r2SCAN predicts that ordered MgSe0.2S0.8 (I4/mmm, tetragonal) has a V/N of 18.2 A^3/atom.

r2SCAN gives the (110) surface of CdGe2O5 (P-1) an E_vac − E_VBM of 7.27 eV.

r2SCAN gives Cu2I3Rb (Pnma, orthorhombic) a modulus of elasticity in shear of 7 GPa and an elastic modulus of 17 GPa.

r2SCAN gives ordered BeTe0.6Se0.4 (C2, monoclinic) a net magnetization of 0.00 μB per atom.

r2SCAN predicts that a (221) slab of Pd13Te2 (P-1, triclinic) has a work function of 4.98 eV.

r2SCAN gives Ge53Re (F-43m, cubic) a modulus of elasticity in shear of 51 GPa and an elastic modulus of 123 GPa.

r2SCAN+rVV10 gives zinc blende GaSb an E_surf for the lowest-energy termination of the most easily formed face of 0.69 J m-2.

RPBE gives a (112) slab of CuGa3Y (I-4m2, tetragonal) a DFT-RPBE adsorption energy E_ads of S of -1.34 eV.